crystal, symmetry, functional, result
Cu₂Mg₃Y₂, C2/m, r²SCAN, ρλ along the worst axis 17.5 ×10⁻¹⁶ Ω m²
La4GeTeSe2, P2/m, r2SCAN+rVV10, ρλ along the worst axis 28.8 ×10⁻¹⁶ Ω m²
InAu₆Mg, Amm2, r²SCAN, ρλ along the worst axis 13.1 ×10⁻¹⁶ Ω m²
CuPt₁₂Pd₃, P4/mmm, r²SCAN, ρλ along the worst axis 8.72 ×10⁻¹⁶ Ω m²; current spin polarisation P 5 %
Sr2CaPd4Ga3, P-4m2, r²SCAN, ρλ along the worst axis 21.5 ×10⁻¹⁶ Ω m²
CoFe₃, P2₁/m, r²SCAN, ρλ along the worst axis 12.9 ×10⁻¹⁶ Ω m²; current spin polarisation P 75 %
CrMn₃Mg₂S₈, C2/m, r²SCAN, ρλ along the worst axis 104 ×10⁻¹⁶ Ω m²; current spin polarisation P 57 %
Ti4TaMn5, P4/mmm, r²SCAN, ρλ along the worst axis 27.2 ×10⁻¹⁶ Ω m²; current spin polarisation P -39 %
AlZnTa₂, Amm2, r²SCAN, ρλ along the worst axis 42.3 ×10⁻¹⁶ Ω m²
Ta2Nb9, C2/m, r²SCAN, ρλ along the worst axis 5.68 ×10⁻¹⁶ Ω m²
Pt₄Ni₄V₃, Immm, r²SCAN, ρλ along the worst axis 50.8 ×10⁻¹⁶ Ω m²; current spin polarisation P 17 %
Cu₁₀HfY, Pmmm, r²SCAN, ρλ along the worst axis 13.2 ×10⁻¹⁶ Ω m²